DFT results

Formula & System & Method & Remark & Result \\
\hline
Ga–O bond cleavage in GaF$_2$(H$_2$O)-OGa(OH)$_2$(H$_2$O) (a cluster model of Ga$_2$O$_3$) by H$_3$PO$_4$ in aqueous solution & 3 further explicit waters, etchant at 1 mol/L, a path on which the metal first binds the new group & B3LYP-D4/C-PCM & this method missed its lab check; the metal has fewer neighbors than in many solids, so may react far more easily than its film; the metal may hold too few waters; ωB97M-V's barriers on metals are below measured ones; forms with a further bridge, which can be much lower, were left out & ΔG at 25 °C from the lower to the upper of the two points defining the ωB97M-V barrier 35.1 kJ/mol \\
a-InGaZnO (In:Ga:Zn = 5:1:3) & H atom (of a hydroxyl; nearest O at 0.966 and 2.44 Å; its O has In at 2.19 Å (which has 6 O), In at 2.21 Å (6 O), In at 2.44 Å (6 O)) at interstitial H (charge +1; as a hydroxyl; nearest metals Zn at 2.3 Å, In at 2.6 Å, In at 2.7 Å, In at 2.7 Å and Zn at 3.0 Å) & LAK on r2SCAN geometries & such values missed their lab check, which had only other elements; a learned potential made the glass & C_Q (e²qQ/h) of ²H 0.302 MHz; asymmetry η$_Q$ of the quadrupole coupling tensor 0.04 \\
the gas-phase dissociative electron attachment e⁻ + PH(NMe2) → PH + NMe2⁻ & - & r2SCAN-D4//ωB97X-D3(BJ) & not checked against measurements & 0 K thermochemical threshold energy 2.34 eV \\
aqueous equilibrium [Fe(CN)4(H2O)2]²⁻ + CN⁻ ⇌ [Fe(CN)5(H2O)]³⁻ + H2O & ligand, in any protonation state: cyanide & ωB97M-V/C-PCM//B3LYP-D4 with no outer waters & the same calculation in ωB97M-V/SMD missed its lab check; a species may have a lower form & binding constant expressed as log10 K at 25 °C 7.0 \\